Compound	System	Theory	Remark	Result
a-Al$_2$O$_3$ (7.2 OH/nm²)	reaction OH* + PhCOOH → C7H5O2* + H2O (PhCOOH = benzoic acid), simulation cell cross-section 1.11 nm²	ωB97M-V//r²SCAN+rVV10	r2SCAN+rVV10 missed its lab check on barriers; a lower path may exist; an unconfirmed saddle; includes a surface proton's move; one patch of a glass that a learned potential made; the slab has a lower form	barrier height measured from the adsorbed state 0.46 eV
dried a-SiO$_2$ with strained, exposed Si sites and 1.4 free OH/nm²	reaction SiH4 → SiH3* + H* (opening one of the surface's Si-O bonds), simulation cell cross-section 1.45 nm²	optB88-vdW//r²SCAN+rVV10	r2SCAN+rVV10 missed its lab check on barriers; one patch of a glass that a learned potential made; the slab has a lower form	barrier height measured from the adsorbed state 0.44 eV; ΔE$_{TS}$ (vs. separated reactants) 0.01 eV
an isolated pair of neutral Ti and Ge atoms	lowest electronic state found, classical scattering by the repulsive part of the potential, by centre-of-mass energy	scalar-relativistic r²SCAN	not checked against measurements	σ$_{MT}$(E = 100 eV) 3.70 Å²; σ$_{MT}$(E = 300 eV) 2.22 Å²; σ$_{MT}$(E = 1000 eV) 1.11 Å²; σ$_{MT}$(E = 3000 eV) 0.566 Å²
clean Si(111)-(2×2) adatom reconstruction	neutral P atom on Si's site, periodic surface cell, 1.54 nm²	r²SCAN+rVV10	-	mean length of the P atom's bonds to the host (in an adatom's place) 2.47 Å; mean length of the P atom's bonds to the host (in the top atomic layer (a site that bears an adatom)) 2.41 Å; mean length of the P atom's bonds to the host (in the top atomic layer (a threefold site)) 2.29 Å; average phosphorus–host bond length (phosphorus in the second atomic layer) 2.37 Å; bond length averaged over all bonds from a third-atomic-layer P atom to the host lattice 2.30 Å; average P–host bond length for P in the sixth atomic layer 2.33 Å
an extra Mg atom in hydrogenated amorphous silicon carbonitride (SiCN:H) with 39% H	Fermi level at mid-gap	r²SCAN+rVV10 on r²SCAN geometries	not checked against measurements; the glass is a bond-switching model; no lower charge was tried	ground-state charge state 0.00 e
gaseous Fe(CO)3⁻	doublet, anion of: tricarbonyliron	ωB97X-D3(BJ)	a ground state's spin is unsure	Fe(center)–C(ligand) distance 1.780 Å; C-Fe-C bond angle 120 deg
Mo native oxide, modeled as a-MoO$_3$ with 4.1 OH/nm²	reaction Ru(dmpd)2 → Ru(dmpd)* + dmpd* (Ru(dmpd)2 = bis(2,4-dimethylpentadienyl)ruthenium), simulation cell cross-section 1.46 nm²	r²SCAN+rVV10	this method missed its lab check on barriers; from a constrained structure, not a true saddle; one patch of a glass that a learned potential made	ΔE$_{TS}$ (vs. separated reactants) 0.84 eV
Ti in place of one Si atom 1.5 Å below the Si-terminated IrSi(011) surface	axes b < a < c	BEEF-vdW on rescaled rev-vdW-DF2 geometries	the same calculation in rev-vdW-DF2 missed its lab check on pure metals; a whole plane shifted sideways, so it may depend on the slab's size; reference state: a whole plane shifted sideways, so it may depend on the slab's size	energy of segregation from the corresponding site 4.5 Å deep to this site (negative if favorable) 0.03 eV
wurtzite Al0.67Sc0.33N with Ga on 8.33% of the cation sites	(0001) film at -1% biaxial strain, one quasi-random Al28Sc16Ga4N48 cell	r²SCAN	not checked against measurements	longitudinal sound velocity v$_{33}$^D 8.74 km s⁻¹
aqueous cleavage of the B-N bond of B(OH)2-NHB(NH2)2 (a cluster model of boron nitride) by OH⁻	explicit solvation by 3 further H2O, 1 mol dm⁻³ etchant, by an associative mechanism	DLPNO-CCSD(T)/CBS//B3LYP-D4 plus ωB97M-V/SMD solvation	this method missed its lab check; the change with temperature is unreliable	log10 of the pseudo-first-order Eyring rate constant per bond in s⁻¹ at 80 °C and 1 mol/L etchant 1.0
monoclinic Ga$_2$O$_3$	carbon dopant on an oxygen site, at the O site with 3 Ga neighbors (average distance 1.91 Å), spin moment 1 μB in the +3 charge state and 0 μB in the +2 charge state, with the +2 charge state in a metastable structure	HISS	it has rearranged away from the named sites; one charge is never the lowest (negative U); such values missed their lab check	ΔE$_{rel}$ at q = +3, initial geometry q = +2 1.73 eV; Huang–Rhys factor for lattice relaxation after the charge-state change +2 → +3, evaluated in charge state +3 64; energy of the effective phonon mode at charge +3, 1D configuration coordinate for the +3/+2 transition 24 meV; ΔE$_{rel}$ at q = +2, initial geometry q = +3 1.94 eV; Huang–Rhys factor for lattice relaxation after the charge-state change +3 → +2, evaluated in charge state +2 49; energy of the effective phonon mode at charge +2, 1D configuration coordinate for the +3/+2 transition 36 meV
a-Si:H with 10 at.% H (H$_{12}$Si$_{108}$ model)	one HF molecule, at one cell's bottleneck, in a ring of 11 Si atoms, centred 1.46 Å from the nearest atom of the undisturbed glass, closest contact H to H 1.22 Å, at the transition state	r²SCAN+rVV10	a learned potential made the glass; for the intact gas, which may also react with the glass; a lower path may be missing	largest harmonic wavenumber of the guest species with the host immobilized 2650 cm⁻¹; 2nd highest harmonic vibrational wavenumber of the guest in the rigid glass 890 cm⁻¹; harmonic wavenumber ν̃ of the 3rd highest guest mode in a rigid glass matrix 610 cm⁻¹; 4th highest harmonic frequency from the guest-only partial Hessian 350 cm⁻¹; 5th highest harmonic frequency from the guest-only partial Hessian 170 cm⁻¹